Simulation summary

formula	symmetry	case	functional	remark	result	measured
AuLaSi	P6₃/mmc	(0001) facet	DFT-PBE	-	work function 1.95 eV	-
Cu₂ThGe₂	I4/mmm	-	r²SCAN+rVV10	-	magnetic moment 0.00 μB/atom	-
cation-initiated Al₂PAs on Ga₂PAs under +0% strain	-	-	our DFT code (PBE)	positive if it keeps its carrier in the second material	valence band offset 0.486 eV; conduction band offset -0.352 eV	-
B2 YIn	Pm-3m	-	DFT (r2SCAN)	-	magnetic moment 0.00 μB/atom	-
Ca2SiO4	P21/c	-	DFT (r2SCAN)	-	density 3.31 g/cm³; energy above competing phases 20 meV/atom; cohesive energy 6.19 eV/atom	Ca2SiO4 (β, P21/c): density = 3.28 g/cm³ (293 K)
NiEuP	P-6m2	-	DFT (r2SCAN)	-	formation energy -1.08 eV/atom	-
HgZr2TiS6	R-3m	-	DFT (r2SCAN)	-	density 4.25 g/cm³; energy above competing phases 40 meV/atom; cohesive energy 4.91 eV/atom; states at Fermi level 0.10 per eV per atom	-
ZnCuAgI₄	I-4	(0 0 1) facet	the study of adsorption in HSE06+D4 (starting from r²SCAN's structures)	-	adsorption energy of CO by HSE06+D4 -0.71 eV	-
Rh(111)-supported Rh₃Ga with an applied strain of −2% at 285 °C	-	-	our DFT code (PBE)	-	d-band centre -1.91 eV; lowest exchange energy with the second layer 0.03 eV; CO adsorption energy -1.89 eV; C-O stretch of atop CO 2030 cm⁻¹	-
Si: silicon with 4 O added and 1 Si removed, structure 9b5f59	-	-	DFT (r2SCAN)	-	energy from the start -0.89 eV	-
CuGaO₂–CuAlO₂ alloy (5% CuAlO₂) doped with Ca to 10^17.7 cm⁻³, grown at 650 °C, anion share 0.5, copper share 0.6 and a hydrogen partial pressure of 10^0 bar, with a post-growth anneal at 500 °C	-	-	our DFT code (r²SCAN)	hydrogen from H2 or its compound with the anion, whichever gives it the lower chemical potential	log10 of the holes per cm³ 18.66	-
crystal of MoSe₂ with niobium doping of 10^20.7 per cm³, thermally annealed at 425 °C following 1100 °C growth at anion share 0.7 under hydrogen at 10^−3.5 bar	-	-	VASP (PBEsol)	-	log10 of the holes per cm³ 20.70; acceptor level 0.0840 eV; log10 of the solubility per cm³ 21.17; supersaturation -0.343 eV	-
RbAsO₃	R-3	-	r²SCAN+rVV10	-	magnetic moment 0.00 μB/atom	-
KCaP	Pnma	-	r²SCAN+rVV10	-	density 2.18 g/cm³; energy above competing phases -72 meV/atom; cohesive energy 3.20 eV/atom	-
AuY	Cmcm	spin polarization neglected	r²SCAN+rVV10	-	density 10.12 g/cm³; cohesive energy 5.02 eV/atom; states at Fermi level 0.707 per eV per atom	-
Al2O3: α-Al2O3 with 1 Hf added, and 1 Al and 2 O removed, in charge state +1, structure d2d505	-	-	DFT (r2SCAN)	-	energy from the start 0.15 eV	-